When the reaction RuO(C2H4)F3* → RuOF3* + C2H4* on Ru(0001) is calculated with RPBE//rev-vdW-DF2 (remark: only an estimate, as no saddle converged; further bonds break past the saddle), the activation energy from the adsorbed reactant is 0.42 eV.
When MoO2Br2(ads) → MoO2Br(ads) + Br(ads) on Mo(110) at a C2H5 precoverage of 3.6 nm⁻² (1.12 nm² cell) is calculated with rev-vdW-DF2 (remark: this method missed its lab check on clean surfaces' barriers; the layer rearranges into a higher form than its reference, and a lower one may exist; the barrier may be too high, as the path starts above the reactants' lowest state; the saddle has no imaginary mode on a rigid slab), the activation energy from the adsorbed reactant is 0.83 eV.
When the reaction SiH2OC(CF3)(CHC(CF3)(O))* → hfac* + SiH2* on Rh(211) (hfac: hexafluoroacetylacetonate) is calculated with RPBE//rev-vdW-DF2 (remark: further bonds break past the saddle), the activation energy from the adsorbed reactant is 0.07 eV.
When the elementary step TiI3* → TiI2* + I* over the silicon-terminated (021) facet of C49-phase TiSi2 (axis convention a < c < b) is calculated with rev-vdW-DF2 (remark: this method missed its lab check), the activation energy from the adsorbed reactant is 0.24 eV.
We ran RPBE//rev-vdW-DF2 on CH2CH2I* → C2H4* + I* on Ir(111) and found that its activation energy from the adsorbed reactant is 0.13 eV.